Calculations on AgCu₃(100) surface [P4/nmm] (8.2 Å thin film) with PBEsol yield a DOS within ~0.2 eV of E_F of 0.331 states/eV per atom.

Calculations on an Au atom occupying a Pt lattice site (Au_Pt) (13-fold site) in Mg₅Pt₆Al [Immm] (1-in-12 replacement) with LDA (remark: doubtful: it includes the strain energy of another functional's geometry) yield a substitution energy of 0.7 eV.